First-principles data

Within r2SCAN+rVV10, wurtzite Al0.83Sc0.17N doped with 12.5% In on the cation sites (stress-free, one quasi-random Al34Sc8In6N48 cell) is found to have an average Born dynamical charge of N transverse to the c axis of -2.67 e and a mean Z*_zz of N (z ∥ c) of -2.83 e.

Within r2SCAN+rVV10, wurtzite AlN co-doped with In (12.5% of cation sites) and Gd (12.5% of cation sites) (stress-free, one quasi-random Al36In6Gd6N48 cell) is found to have an average Born dynamical charge of N transverse to the c axis of -2.68 e and a mean Z*_zz of N (z ∥ c) of -2.83 e.

wurtzite GaN with Mg on 16.7% of the cation sites and Ta on 8.33% of the cation sites (stress-free, one quasi-random Ga36Mg8Ta4N48 cell) was studied in r2SCAN+rVV10, where its average Born dynamical charge of N transverse to the c axis equals -2.63 e and its mean Z*_zz of N (z ∥ c) equals -2.78 e.

Within r2SCAN+rVV10, wurtzite AlN with Ca on 8.33% of the cation sites and Ta on 4.17% of the cation sites (stress-free, one quasi-random Al42Ca4Ta2N48 cell) is found to have an average Born dynamical charge of N transverse to the c axis of -2.58 e and a mean Z*_zz of N (z ∥ c) of -2.74 e.

wurtzite GaN co-doped with Zn (16.7% of cation sites) and Hf (16.7% of cation sites) (stress-free, one quasi-random Ga32Zn8Hf8N48 cell) was studied in r2SCAN+rVV10, where its average Born dynamical charge of N transverse to the c axis equals -2.72 e and its mean Z*_zz of N (z ∥ c) equals -2.90 e.

wurtzite Al0.67Sc0.33N doped with Mg on 12.5% of cation sites and charge-compensated by vacancies on 4.17% of the N sites (stress-free, one quasi-random Al26Sc16Mg6N46 cell) was studied in r2SCAN+rVV10, where its average Born dynamical charge of N transverse to the c axis equals -2.73 e and its mean Z*_zz of N (z ∥ c) equals -2.94 e.

wurtzite Ga0.75Sc0.25N doped with 4.17% Gd on the cation sites (stress-free, one quasi-random Ga34Sc12Gd2N48 cell) was studied in r2SCAN+rVV10, where its average Born dynamical charge of N transverse to the c axis equals -2.81 e and its mean Z*_zz of N (z ∥ c) equals -2.95 e.

Within r2SCAN+rVV10, wurtzite GaN with Zn on 4.17% of the cation sites and Nb on 2.08% of the cation sites (stress-free, one quasi-random Ga45Zn2NbN48 cell) is found to have an average Born dynamical charge of N transverse to the c axis of -2.65 e and a mean Z*_zz of N (z ∥ c) of -2.79 e.

Within r2SCAN+rVV10, w-Al0.67Sc0.33N:(Be,O) with Be substituting 2.08% of cations and O substituting 2.08% of anions (stress-free, one quasi-random Al31Sc16BeN47O cell) is found to have an average Born dynamical charge of N transverse to the c axis of -2.75 e, a mean Z*_zz of N (z ∥ c) of -2.92 e, an average Born dynamical charge of O transverse to the c axis of -2.26 e and a mean Z*_zz of O (z ∥ c) of -2.69 e.

Within r2SCAN+rVV10, wurtzite Al0.67Sc0.33N doped with 16.7% La on the cation sites ((0001) film at -2% biaxial strain, one quasi-random Al24Sc16La8N48 cell) is found to have an average Born dynamical charge of N transverse to the c axis of -3.03 e and a mean Z*_zz of N (z ∥ c) of -3.13 e.

Within r2SCAN+rVV10, wurtzite AlN co-doped with Ca (16.7% of cation sites) and Ti (16.7% of cation sites) ((0001) film at -2% biaxial strain, one quasi-random Al32Ca8Ti8N48 cell) is found to have an average Born dynamical charge of N transverse to the c axis of -2.71 e and a mean Z*_zz of N (z ∥ c) of -2.81 e.

Within r2SCAN+rVV10, wurtzite AlN co-doped with Zn (8.33% of cation sites) and Ti (8.33% of cation sites) ((0001) film at +1% biaxial strain, one quasi-random Al40Zn4Ti4N48 cell) is found to have an average Born dynamical charge of N transverse to the c axis of -2.60 e and a mean Z*_zz of N (z ∥ c) of -2.82 e.

Within r2SCAN+rVV10, wurtzite AlN co-doped with Ga (12.5% of cation sites) and Gd (12.5% of cation sites) (stress-free, one quasi-random Al36Ga6Gd6N48 cell) is found to have an average Born dynamical charge of N transverse to the c axis of -2.67 e and a mean Z*_zz of N (z ∥ c) of -2.80 e.

wurtzite Al0.75Sc0.25N doped with 16.7% Y on the cation sites ((0001) film at 0% biaxial strain, one quasi-random Al28Sc12Y8N48 cell) was studied in r2SCAN+rVV10, where its average Born dynamical charge of N transverse to the c axis equals -2.84 e and its mean Z*_zz of N (z ∥ c) equals -2.98 e.

Within r2SCAN+rVV10, wurtzite Al0.67Sc0.33N with Mg on 6.25% of the cation sites and compensating vacancies on 2.08% of the N sites (stress-free, one quasi-random Al29Sc16Mg3N47 cell) is found to have an average Born dynamical charge of N transverse to the c axis of -2.74 e and a mean Z*_zz of N (z ∥ c) of -2.93 e.

wurtzite AlN co-doped with Mg (8.33% of cation sites) and Si (8.33% of cation sites) ((0001) film at +1% biaxial strain, one quasi-random Al40Mg4Si4N48 cell) was studied in r2SCAN+rVV10, where its average Born dynamical charge of N transverse to the c axis equals -2.53 e and its mean Z*_zz of N (z ∥ c) equals -2.69 e.

Within r2SCAN+rVV10, wurtzite AlN co-doped with Zn (25% of cation sites) and Ta (12.5% of cation sites) (stress-free, one quasi-random Al30Zn12Ta6N48 cell) is found to have an average Born dynamical charge of N transverse to the c axis of -2.61 e and a mean Z*_zz of N (z ∥ c) of -2.82 e.

wurtzite AlN with Ca on 16.7% of the cation sites and Zr on 16.7% of the cation sites ((0001) film at +1% biaxial strain, one quasi-random Al32Ca8Zr8N48 cell) was studied in r2SCAN+rVV10, where its average Born dynamical charge of N transverse to the c axis equals -2.75 e and its mean Z*_zz of N (z ∥ c) equals -2.89 e.

Within r2SCAN+rVV10, wurtzite AlN co-doped with B (8.33% of cation sites) and Y (8.33% of cation sites) (stress-free, one quasi-random Al40B4Y4N48 cell) is found to have an average Born dynamical charge of N transverse to the c axis of -2.61 e and a mean Z*_zz of N (z ∥ c) of -2.75 e.

Within r2SCAN+rVV10, wurtzite GaN co-doped with Ca (25% of cation sites) and Ta (12.5% of cation sites) (stress-free, one quasi-random Ga30Ca12Ta6N48 cell) is found to have an average Born dynamical charge of N transverse to the c axis of -2.75 e and a mean Z*_zz of N (z ∥ c) of -2.77 e.

Within r2SCAN+rVV10, wurtzite Ga0.75Sc0.25N doped with 8.33% B on the cation sites (stress-free, one quasi-random Ga32Sc12B4N48 cell) is found to have an average Born dynamical charge of N transverse to the c axis of -2.74 e and a mean Z*_zz of N (z ∥ c) of -2.93 e.

wurtzite AlN co-doped with In (16.7% of cation sites) and Y (16.7% of cation sites) (stress-free, one quasi-random Al32In8Y8N48 cell) was studied in r2SCAN+rVV10, where its average Born dynamical charge of N transverse to the c axis equals -2.71 e and its mean Z*_zz of N (z ∥ c) equals -2.85 e.

wurtzite AlN with Zn on 25% of the cation sites and W on 8.33% of the cation sites (stress-free, one quasi-random Al32Zn12W4N48 cell) was studied in r2SCAN+rVV10 (remark: the gap is narrow, which makes responses unsure), where its average Born dynamical charge of N transverse to the c axis equals -2.54 e and its mean Z*_zz of N (z ∥ c) equals -2.72 e.

Within r2SCAN+rVV10, wurtzite AlN co-doped with Zn (16.7% of cation sites) and Zr (16.7% of cation sites) ((0001) film at -1% biaxial strain, one quasi-random Al32Zn8Zr8N48 cell) is found to have an average Born dynamical charge of N transverse to the c axis of -2.72 e and a mean Z*_zz of N (z ∥ c) of -2.87 e.